Simulation summary

According to DFT (r2SCAN), rhombohedral Pb4GaSb3O13 (R3m) has a lead 6s occupation number per atom of 1.8, a centre of gravity of the occupied Pb 6s states with respect to the top of the valence band of -5.44 eV, a lead 6p occupation number per atom of 1.0, a centre of gravity of the occupied Pb 6p states with respect to the top of the valence band of -3.11 eV, a gallium 4s occupation number per atom of 0.5 and a centre of gravity of the occupied Ga 4s states with respect to the top of the valence band of -5.81 eV.